Calculated properties

MgN4WZn2 in I-42m by PET-MAD-S 1.6 (machine-learned potential) -> VRH shear modulus G 68.29 GPa, isotropic Young's modulus in the Voigt–Reuss–Hill (VRH) scheme 176.7 GPa, stiffness matrix element C11 207.7 GPa, stiffness matrix element C12 109.4 GPa, stiffness matrix element C13 115.6 GPa, stiffness matrix element C33 191.4 GPa
C4Cl3CoO4Si in R3 by rVV10 -> VRH shear modulus G 3.88 GPa, isotropic Young's modulus in the Voigt–Reuss–Hill (VRH) scheme 10.38 GPa, stiffness matrix element C11 17.26 GPa, stiffness matrix element C12 10.70 GPa, stiffness matrix element C13 2.76 GPa
Ni3Rh in Pmmn by MACE-MPA-0 (machine-learned potential) -> VRH shear modulus G 82.87 GPa, isotropic Young's modulus in the Voigt–Reuss–Hill (VRH) scheme 219.3 GPa, VRH Poisson's ratio 0.323, longitudinal acoustic velocity (polycrystalline average) 5.701 km/s, polycrystalline shear wave velocity 2.913 km/s, Debye characteristic temperature from elastic data 426.1 K
Sr6SbP5 in P31m by PET-OMat-S (machine-learned potential) -> VRH shear modulus G 21.77 GPa, isotropic Young's modulus in the Voigt–Reuss–Hill (VRH) scheme 55.43 GPa, stiffness matrix element C11 72.53 GPa, stiffness matrix element C12 31.40 GPa, stiffness matrix element C13 20.96 GPa, stiffness matrix element C33 75.48 GPa
B2MgSe4 in I4/m by SevenNet-l3i5 (machine-learned potential) -> VRH shear modulus G 18.42 GPa, isotropic Young's modulus in the Voigt–Reuss–Hill (VRH) scheme 42.29 GPa, stiffness matrix element C11 32.57 GPa, stiffness matrix element C12 9.81 GPa, stiffness matrix element C13 3.07 GPa, stiffness matrix element C33 98.46 GPa
Mo3TaW2 in I4/mmm by PET-MAD-S 1.6 (machine-learned potential) -> VRH shear modulus G 96.87 GPa, isotropic Young's modulus in the Voigt–Reuss–Hill (VRH) scheme 252.0 GPa, stiffness matrix element C11 338.7 GPa, stiffness matrix element C12 147.8 GPa, stiffness matrix element C13 145.7 GPa, stiffness matrix element C33 341.0 GPa
Co4Pt5Zn in P4/mmm by PET-OMat-S (machine-learned potential) -> VRH shear modulus G 85.93 GPa, isotropic Young's modulus in the Voigt–Reuss–Hill (VRH) scheme 221.7 GPa, stiffness matrix element C11 342.4 GPa, stiffness matrix element C12 69.55 GPa, stiffness matrix element C13 130.6 GPa, stiffness matrix element C33 240.8 GPa
strontium zirconium oxide (SrZrO3) in R-3 by PET-OMat-S (machine-learned potential) -> VRH shear modulus G 47.09 GPa, isotropic Young's modulus in the Voigt–Reuss–Hill (VRH) scheme 124.0 GPa, stiffness matrix element C11 216.0 GPa, stiffness matrix element C12 110.0 GPa, stiffness matrix element C13 66.34 GPa, stiffness matrix element C33 140.3 GPa; vs observed: SrZrO3 (perovskite, Pnma): Young's modulus = 170 GPa
MoSi4TiZr2 in Pm by MACE-MPA-0 (machine-learned potential) -> VRH shear modulus G 91.36 GPa, isotropic Young's modulus in the Voigt–Reuss–Hill (VRH) scheme 229.0 GPa, VRH Poisson's ratio 0.253, longitudinal acoustic velocity (polycrystalline average) 6.985 km/s, polycrystalline shear wave velocity 4.014 km/s, Debye characteristic temperature from elastic data 526.1 K
Ta5Ti2 in R-3m by MACE-MPA-0 (machine-learned potential) -> VRH shear modulus G 25.48 GPa, isotropic Young's modulus in the Voigt–Reuss–Hill (VRH) scheme 72.48 GPa, stiffness matrix element C11 195.8 GPa, stiffness matrix element C12 137.9 GPa, stiffness matrix element C13 129.5 GPa, stiffness matrix element C33 212.9 GPa
ordered TiCuGe0.5Si0.5Sb in P-4m2 by PET-OMat-S (machine-learned potential) -> VRH shear modulus G 37.97 GPa, isotropic Young's modulus in the Voigt–Reuss–Hill (VRH) scheme 100.7 GPa, stiffness matrix element C11 145.2 GPa, stiffness matrix element C12 99.73 GPa, stiffness matrix element C13 75.51 GPa, stiffness matrix element C33 103.1 GPa
Ag3FrK2Sb2 in R-3m, in the FrRb2Ag3Sb2 lattice by GGA-PBEsol -> VRH shear modulus G 9.64 GPa, isotropic Young's modulus in the Voigt–Reuss–Hill (VRH) scheme 24.06 GPa, stiffness matrix element C11 26.98 GPa, stiffness matrix element C12 8.24 GPa, stiffness matrix element C13 11.42 GPa
LiMgPtAs in F-43m by MACE-MPA-0 (machine-learned potential) -> VRH shear modulus G 14.88 GPa, isotropic Young's modulus in the Voigt–Reuss–Hill (VRH) scheme 42.34 GPa, stiffness matrix element C11 93.83 GPa, stiffness matrix element C12 89.30 GPa, stiffness matrix element C44 39.43 GPa, VRH Poisson's ratio 0.422
AlCrLa2O6 in P4/mmm, in the Ac2CrAlO6 lattice by r²SCAN -> VRH shear modulus G 112.7 GPa, isotropic Young's modulus in the Voigt–Reuss–Hill (VRH) scheme 275.1 GPa, stiffness matrix element C11 317.9 GPa, stiffness matrix element C12 85.90 GPa, stiffness matrix element C13 88.09 GPa, stiffness matrix element C33 314.4 GPa
Bi2OSeSr5 in P4/mmm by GGA-PBEsol -> VRH shear modulus G 26.77 GPa, isotropic Young's modulus in the Voigt–Reuss–Hill (VRH) scheme 66.08 GPa, stiffness matrix element C11 84.13 GPa, stiffness matrix element C12 19.64 GPa, stiffness matrix element C13 20.96 GPa
Ga4N3Sb in P63mc by GGA-PBEsol -> VRH shear modulus G 47.78 GPa, isotropic Young's modulus in the Voigt–Reuss–Hill (VRH) scheme 125.5 GPa, stiffness matrix element C11 151.2 GPa, stiffness matrix element C12 81.92 GPa, stiffness matrix element C13 78.51 GPa, stiffness matrix element C33 246.9 GPa